Simulation summary

Compound, Symmetry, System, Functional, Remark, Result
tetragonal Al2S3, I4_1md, -, r2SCAN, -, bulk modulus 35 GPa
rhombohedral V2TiZrN4, R-3m, "P-for-N substitution (P_N) (next to 3 Ti and 3 Zr), P doping level: 12.5%", r2SCAN, -, density of states within about 0.4 eV of the Fermi level 0.614 states/eV per atom
monoclinic Al2Te2BrI, Cm, "Bi-for-Te substitution (BiTe) (site 1 of 2), site fraction 1/12", r2SCAN+D3(BJ), -, lattice constant a 15.60 Å; lattice constant b 4.046 Å; lattice constant c 7.368 Å; mean distance from the doped site to its 3 nearest neighbours 2.784 Å; change in volume per atom -0.312 %
CuMnSnSe4, Imma, "neutral Ne interstitial, 28-atom cell", HSE06, -, net spin moment of the cell 15.85 μB; largest spin moment on one atom 4.425 μB
hexagonal CsH(10-10), P6_3/mmc, film 18.6 angstroms in thickness, HSE06, -, distance between the film's outermost nuclei 17.28 Å; shortest distance between two atoms 3.017 Å
hexagonal Al3Ir, P6_3/mmc, "Hf-for-Ir substitution (HfIr), Hf doping level: 12.5%", PBEsol, -, density of states within about 0.4 eV of the Fermi level 0.202 states/eV per atom
rhombohedral PrKTe2, R-3m, -, HSEsol, -, largest spin moment on one atom 2.057 μB
TiPd9Al2, P4/mmm, "Li substituting for Pd (site 3 of 4), 1 in 36", r2SCAN+SOC, -, density of states within about 0.4 eV of the Fermi level 0.524 states/eV per atom
CdGa2GeO6, C2/c, -, LDA, doubtful: it includes the strain energy of another functional's geometry, formation energy -1.8 eV per atom
ScPtIn2, I4/mmm, -, SevenNet-0 (machine-learned potential), doubtful: it relaxed to a cell whose proportions differ from the given one's by over 8%, lowest optical phonon at the zone centre (negative if imaginary) 27.30 cm⁻¹
CoTeI, -, "neutral Te on the I site (TeI) in a sheet, periodic cell with 36 atoms", WC, doubtful, work function 4.9 eV
trigonal VBaKF6, P3m1, -, PBE0, -, calculated gap between filled and empty levels 4.450 eV; largest spin moment on one atom 1.647 μB